Calculations on a Gd atom occupying a Zn lattice site (Gd_Zn) in indium gallium zinc oxide (R3m) (ordered structure, charge state +1, phonon-carrier scattering neglected, defect concentration 1×10²⁰ cm⁻³, directionally averaged) with HSE06 (partly with r2SCAN force constants) + T-matrix and Boltzmann transport (remark: the same calculation in r2SCAN missed its lab check on dopants that give free carriers; the real, disordered material conducts heat much less well) yield a lattice thermal conductivity κ_L at room temperature in the mass-only approximation for defect scattering of 20.1 W/m-K.
With r2SCAN + T-matrix and Boltzmann transport, we obtain for interstitial Ru in wurtzite AlN (P63mc) (charge +2, no free-carrier scattering, 1e20 defects/cm³, averaged over directions) (remark: this method missed its lab check on dopants that give free carriers; the defect's scattering is probably a little low) a κ_lat at room temperature with defect-induced IFC changes alone (defect mass set to zero) of 189 W/m-K.
With PBEsol (partly with r2SCAN force constants) + T-matrix and Boltzmann transport, we obtain for a Sb atom occupying a Ga lattice site (Sb_Ga) in gallium(III) nitride (defect charge +1, spin moment 1 μ_B, n_def = 1×10²⁰ cm⁻³, scattering by free carriers excluded, direction-averaged) (remark: the same calculation in r2SCAN missed its lab check on dopants that give free carriers; the defect's scattering is probably a little low; leaves out scattering by the defect's spin or reorientation) a κ_lat at room temperature with the defect modeled as a pure force-constant perturbation of 85.9 W/m-K.
Calculations on Zn at an interstitial site (Zn_i) in corundum-type gallium(III) oxide (direction-averaged, q = +2, n_def = 1e20 cm⁻³, carrier-phonon scattering not included) with PBEsol (partly with r2SCAN force constants) + T-matrix and Boltzmann transport (remark: the same calculation in r2SCAN missed its lab check on dopants that give free carriers; the defect's scattering is probably a little low) yield a κ_lat at room temperature with defect-induced IFC changes alone (defect mass set to zero) of 12.2 W/m-K.